Simulation summary

[r2SCAN+rVV10] bare Si(111), with adatoms and rest atoms (2×2), C atom (in C5H7O2; bonded to 3 H and C; one of 2 alike) of reacted acetylacetone (enol) (split into C5H7O2 (on Si) and H (on Si)), coverage 0.65 × 10¹⁴ cm⁻² (remark: the real surface's full reconstruction is left out; other products may be lower): shortest C–H bond length = 1.09 angstrom, d_max(C–H) = 1.11 angstrom, length of the C–C bond = 1.47 angstrom, height above the topmost non-hydrogen atom of the adsorbate-free surface = 2.5 angstrom
[r2SCAN] 4H-silicon carbide, hydrogen interstitial neighboring a vanadium-on-silicon substitution, 4H polytype, charge -1, nearly C3v symmetry, atom: the defect's H, with 1 V and 3 Si as neighbours: ωE (stiffest axis, all other atoms clamped) = 1762 cm-1, Einstein wavenumber along the intermediate principal axis (all other atoms fixed) = 1215 cm-1, ν̃_E (softest axis, all other atoms fixed) = 1180 cm-1
[r2SCAN] gallium arsenide (F-43m, cubic), interstitial O at the Ga core of the Frank partial of vacancy type, b = 1/3⟨111⟩, line direction ⟨110⟩, stacking fault on (111), lowest-energy core structure found, one defect per 16.0 Å of dislocation line (remark: this method missed its lab check in Si): Eb to the dislocation (Eb > 0 attractive), EF − E_VBM = 0.09 eV = 1.44 eV, Eb to the dislocation (Eb > 0 attractive), EF − E_VBM = 0.85 eV = 1.80 eV
[HSE06] θ-alumina, silicon-on-aluminum substitution (Si(Al)), at the Al site with 4 O neighbors (average distance 1.77 Å), spin moment 0 μB in the +1 charge state and 1 μB in the 0 charge state (remark: one charge is never the lowest (negative U); such values missed their lab check): reorganization energy in charge state +1, from the optimized geometry of charge state 0 = 2.64 eV, Huang–Rhys factor in charge state +1, starting from the geometry of charge state 0 = 42, effective phonon energy ħΩ in charge state +1, along the +1/0 configuration coordinate = 59 meV, effective phonon energy ħΩ in charge state 0, along the +1/0 configuration coordinate = 62 meV, emission FWHM at 0 K for hole capture in charge state 0 = 0.97 eV
[RPBE] F at the Σ5 (310)[001] symmetric tilt grain boundary in fcc Al, one solute atom per 1.01 nm² (remark: only its sign in r2SCAN was checked against measurements): Rice-Wang change in work of separation per solute atom, solute at its most stable site on either fracture surface (negative if embrittling) = -1.53 eV
[HSE06 ΔSCF on r2SCAN+rVV10 geometries] La2O3(0001) (hexagonal, hydroxylated, 10.0 OH/nm²), C atom (in C6H18N3Ti; bonded to 3 H and N; one of 6 alike) of the adsorbed product of the step O-H* + Ti(NMe2)4 → O-Ti(NMe2)3* + HNMe2, coverage 0.83 × 10¹⁴ cm⁻² (remark: not checked against measurements; one of several forms of this termination; the surface is metastable, as it has a lower form; the product may have lower forms; a little less sure, as it converged slowly): core-level C 1s binding-energy shift relative to C bonded to 3 H and N in gaseous Ti(NMe2)4, a mean over 8 such atoms = -1.52 eV
[RPBE//rev-vdW-DF2] (CH3)3CNH2_ad on the ruthenium (0001) facet already bearing Cp ligands at a surface density of 1.9 nm⁻², A = 1.59 nm² (remark: the same calculation in rev-vdW-DF2 missed its lab check on clean surfaces; the clean surface's cell may differ in width): adsorption energy relative to that on the clean surface (positive = destabilized) = 0.50 eV
[r2SCAN] N diffusion along the coincidence interface of Ru(0001) with N-terminated TiN(111), surface cell ratio 16:13, misorientation 13.9°, ε1 = 0.3% and ε2 = 0.3% in TiN (remark: this method missed its lab check; an idealized interface): relative energy of substitutional N, referenced to the most stable N state there = 0.14 eV
[HSE06 on r2SCAN geometries] amorphous In-Ga-Zn-O (In:Ga:Zn = 4:1:1), O atom (bonded to 4 In; 3.70 Å from the defect) at interstitial H (charge -1; as a hydroxyl; nearest metals In at 2.5 Å, In at 2.7 Å, In at 2.8 Å, In at 3.2 Å and In at 3.3 Å) (remark: such values missed their lab check; a learned potential made the glass; metals trap two of the electrons, and in HSE06 such forms are almost never as stable as charge +1; includes a lasting rearrangement of the glass): ¹⁷O C_Q = 1.93 MHz
[PBE0-D3(BJ)/SMD//B3LYP-D4] cleavage of the Si–O bond in the cluster model Si(NH2)3–OSiH3 of silicon oxynitride by HF with HCl in water, microsolvated by 3 additional H2O, c(preassociated etchant) = 1 mol/L, associative path (remark: this method missed its lab check; in ωB97M-V/SMD it lies below a neighboring minimum, so is no barrier from that side): ΔG(TS3, H transfer) vs. separated reactants at 25 °C = -81.3 kJ/mol, relative Gibbs energy of transition state 5 (Si–O scission, 25 °C, separated reactants = 0) = -62.9 kJ/mol
[rev-vdW-DF2] the reaction MoCp(CO)2(NO)* + O* → Mo(CO)2(NO)* + cyclo[CH(O)CHCHCHCH]* on Mo(321) precovered with 10.8 O per nm², 1.67 nm² cell (remark: this method missed its lab check on clean surfaces' barriers; the surface itself rearranges; the layer rearranges into a higher form than its reference, and a lower one may exist; only an estimate, as no saddle converged): reaction barrier referenced to the separately adsorbed reactants = 5.57 eV
[r2SCAN ΔSCF on r2SCAN+rVV10 geometries] hydroxylated wurtzite ZnO(0001), with 5.6 bridging OH per nm², surface Zn atom (bonded to 3 O, and to I of the adsorbate; 1.2 Å below the adsorbate-free surface's top heavy atom; one of 2 alike) beside reacted SiH2I2 (split into SiH2 (on O) and 2 × I (on Zn)), coverage 0.92 per nm² (remark: its lab check passed, but had no case like this; the slab has an unscreened polarization field; other products may be lower): ΔBE_final(Zn 2p3/2) vs. substrate peak = -0.12 eV